Crystal  Case  Method  Remark  Result
clean Si(001)-2×1  reaction AsH3(g) → AsH2* + H* (dissociative adsorption) at the two atoms of one dimer (bare Ge and bare Ge), 2.36 nm² cell  HSE06-D3(BJ)//r2SCAN+rVV10  r2SCAN+rVV10 missed its lab check on barriers  TS energy vs. separated reactants -0.24 eV; reverse barrier height E_b,rev 1.71 eV
clean (110) surface of tungsten  reaction MoO2Cl2 → MoOCl2* + O* at a full inhibitor layer of pyridine (bound by pyridine → C5H4N* + ½ H2; 4.7 per nm²), less one molecule per cell,, 1.48 nm² cell  r2SCAN+rVV10  not checked against measurements; the inhibitors move aside, over an unknown barrier; the top may be a constrained point on the way into the layer  apparent activation energy relative to the separated reactants -1.44 eV; TS energy on the inhibited surface relative to that on the uninhibited surface, each at its best site 3.59 eV
amorphous Al2O3 with 7.2 OH per nm²  reaction [C6H4N3]* + MoO2Cl2 → Cl* + [C6H4N3]MoO2Cl at a full inhibitor layer of benzotriazole (bound by benzotriazole + OH* → C6H4N3* + H2O; 3.6 per nm²), 1.11 nm² cell  rev-vdW-DF2//r2SCAN+rVV10  not checked against measurements; from a constrained structure, not a true saddle; one patch of a glass that a learned potential made; the slab has a lower form; the top may be a constrained point on the way into the layer  apparent activation energy relative to the separated reactants 1.72 eV; ΔE‡ (from the adsorbed state) 2.13 eV
pristine (100) surface of TiN  reaction [C4H3S]* + Ru(tmm)(CO)3 → [C4H3S]Ru(tmm)(CO)2* + CO (Ru(tmm)(CO)3 = tricarbonyl(trimethylenemethane)ruthenium) at a full inhibitor layer of thiophene (bound by thiophene → C4H3S* + ½ H2; 3.9 per nm²), 1.78 nm² cell  rev-vdW-DF2//r2SCAN+rVV10  not checked against measurements  apparent activation energy relative to the separated reactants 1.22 eV; ΔE‡ (from the adsorbed state) 1.80 eV; reaction energy to the adsorbed products, relative to the separated reactants 0.86 eV; ΔE, separated reactants → separated products 0.81 eV
a-HfO₂ (6.7 OH/nm²)  reaction [CHO2]* + HfCl4 → Cl* + [CHO2]HfCl3* at a full inhibitor layer of HCOOH (bound by HCOOH + OH* → CHO2* + H2O; 6.7 per nm²), less one molecule per cell,, 1.19 nm² cell  rev-vdW-DF2//r2SCAN+rVV10  not checked against measurements; from a constrained structure, not a true saddle; one patch of a glass that a learned potential made  apparent activation energy relative to the separated reactants -0.78 eV; ΔE‡ (from the adsorbed state) 0.30 eV
clean (0001) surface of ruthenium  reaction HfCp2Cl2 → Hf(C5H5)2Cl* + Cl* (HfCp2Cl2 = dichlorobis(cyclopentadienyl)hafnium) at a full inhibitor layer of bis(dimethylamino)dimethylsilane (bound by SiMe2(NMe2)2 → SiC6H17N2* + ½ H2; 1.9 per nm²), less one molecule per cell,, 1.57 nm² cell  optB88-vdW//r2SCAN+rVV10  not checked against measurements; from a constrained structure, not a true saddle  apparent activation energy relative to the separated reactants -0.30 eV; ΔE‡ (from the adsorbed state) 1.02 eV; TS energy on the inhibited surface relative to that on the uninhibited surface, each at its best site 1.23 eV
bare Cu(111)  reaction Ru(EtCp)(NC4H4) → C11H12NRu* + H* (by C-H scission; Ru(EtCp)(NC4H4) = (ethylcyclopentadienyl)(pyrrolyl)ruthenium), 0.88 nm² cell  r2SCAN+rVV10  this method missed its lab check on barriers; crowded by its periodic images  apparent activation energy relative to the separated reactants -0.02 eV
methylated amorphous SiO₂ with 2.8 × 10¹⁴ Si-CH₃/cm² and 1.4 × 10¹⁴ OH/cm² (SiOCH model)  reaction O-[C3H9Si]* + MoO2Cl2 → O-MoOCl2(O[C3H9Si])* at a full inhibitor layer of (dimethylamino)trimethylsilane (bound by SiMe3(NMe2) + H* → SiC3H9* + C2H7N; 0.7 per nm²), 1.45 nm² cell  ωB97M-V//r2SCAN+rVV10  not checked against measurements; one patch of a glass that a learned potential made; the slab may have a lower form  apparent activation energy relative to the separated reactants 1.01 eV; ΔE‡ (from the adsorbed state) 1.50 eV; reaction energy to the adsorbed products, relative to the separated reactants -0.53 eV
amorphous MoO₃ surface bearing 4.1 OH groups per square nanometer, a model of the native oxide on Mo metal  reaction Hf(NMe2)4 → Hf(NMe2)3* + NMe2* (Hf(NMe2)4 = tetrakis(dimethylamido)hafnium), 1.46 nm² cell  optB88-vdW//r2SCAN+rVV10  r2SCAN+rVV10 missed its lab check on barriers; from a constrained structure, not a true saddle; one patch of a glass that a learned potential made  apparent activation energy relative to the separated reactants -1.37 eV
a-Si₃N₄ slab terminated by NH₂ (4.3 nm⁻²) and NH (4.3 nm⁻²)  reaction N-H* + Ru(tmm)(CO)3 → N-Ru(CO)3(tmm·H)* (Ru(tmm)(CO)3 = tricarbonyl(trimethylenemethane)ruthenium) at a full inhibitor layer of butyltrihydroxysilane (bound by Si(nBu)(OH)3 + NH2* → SiC4H11O3* + NH3; 3.4 per nm²), 1.16 nm² cell  ωB97M-V//r2SCAN+rVV10  not checked against measurements; from a constrained structure, not a true saddle; its edge-sharing tetrahedra may be unusually reactive; one patch of a glass that a learned potential made; the slab has a lower form  apparent activation energy relative to the separated reactants 3.89 eV; ΔE‡ (from the adsorbed state) 4.51 eV; TS energy on the inhibited surface relative to that on the uninhibited surface, each at its best site 3.34 eV
a-SiCN:H with 39 at.% H (modeled as Si₃₆N₂₂C₂₈H₅₄)  reaction Si-C + CH3OH → Si-OCH3 + H-C of one molecule with one Si-C bond, at one 1.9 Å bond picked as typical, with the attacked Si bonded to 1 N and 3 C, and the leaving C to 1 H and 3 Si at angles of 104°, 110° and 121° to the bond  r2SCAN+rVV10  barely checked against measurements; the glass is a bond-switching model; probably about 0.2 eV too low, to judge by coupled cluster on molecules  E_TS (vs. free gas + empty glass) 2.62 eV; activation barrier ΔE‡ referenced to the molecule's most stable precursor state at the bond 3.16 eV
amorphous Ta2O5 with 4.7 OH per nm²  reaction O-H* + HfCl4 → O-HfCl3* + HCl at a full inhibitor layer of acetylacetone (enol) (bound by Hacac + OH* → C5H7O2* + H2O; 3.1 per nm²), 1.27 nm² cell  optB88-vdW//r2SCAN+rVV10  not checked against measurements; one patch of a glass that a learned potential made; the slab has a lower form  apparent activation energy relative to the separated reactants -1.11 eV; ΔE‡ (from the adsorbed state) 0.67 eV; TS energy on the inhibited surface relative to that on the uninhibited surface, each at its best site 0.22 eV; reaction energy to the adsorbed products, relative to the separated reactants -1.80 eV; ΔE, separated reactants → separated products -1.38 eV
clean (110) surface of molybdenum  reaction SiH2(NEt2)2 → SiH(NEt2)2* + H* (SiH2(NEt2)2 = bis(diethylamino)silane) at a full inhibitor layer of butanethiol (bound by BuSH → C4H9S* + ½ H2; 5.9 per nm²), 1.54 nm² cell  optB88-vdW//r2SCAN+rVV10  not checked against measurements; a surface atom is drawn up, over an unknown barrier; from a constrained structure, not a true saddle  apparent activation energy relative to the separated reactants 5.64 eV; ΔE‡ (from the adsorbed state) 6.36 eV
OSG network (SiCOH) of composition Si₂₇C₁₈O₄₅H₅₄ with 1.5 silicon atoms per CH3 group  reaction Si-O + HF → Si-F + H-O of one molecule with one Si-O bond, at one 1.64 Å bond picked for a low product, with the attacked Si bonded to 3 O and 1 C, and the leaving O to 2 Si at an angle of 134° to the bond  r2SCAN on r2SCAN+rVV10 geometries  barely checked against measurements; the glass is a bond-switching model; probably about 0.2 eV too low, to judge by coupled cluster on molecules  E_TS (vs. free gas + empty glass) 0.89 eV; activation barrier ΔE‡ referenced to the molecule's most stable precursor state at the bond 1.16 eV
amorphous WO₃ with 4.1 OH/nm² (model of the native oxide on W)  reaction Hf(NMe2)4 → HfC8H24N4(H2)* (in which the surface's O-H bond parts, with what it took from the surface in brackets; Hf(NMe2)4 = tetrakis(dimethylamido)hafnium) at a full inhibitor layer of trimethoxy(propyl)silane (bound by Si(nPr)(OMe)3 + H* → SiC5H13O2* + CH4O; 2.0 per nm²), less one molecule per cell,, 1.46 nm² cell  rev-vdW-DF2//r2SCAN+rVV10  not checked against measurements; from a constrained structure, not a true saddle; one patch of a glass that a learned potential made  apparent activation energy relative to the separated reactants 2.94 eV; ΔE‡ (from the adsorbed state) 3.95 eV
bare Al₀.₅Ga₀.₅N(101̄0)  reaction NH3(g) → NH2* + H* (dissociative adsorption; NH2 goes to the Ga atom and H to the N atom) at two bonded surface atoms (bare Ga and bare N), 1.27 nm² cell  ωB97M-V//r2SCAN+rVV10  r2SCAN+rVV10 missed its lab check on barriers; one random arrangement of the alloy  TS energy vs. separated reactants -0.69 eV; reverse barrier height E_b,rev 1.43 eV